{"compound": "SrY2Se4", "space_group": "P2/m", "method": "TASK", "hole effective mass (harmonic mean over directions) [m_e]": 0.700}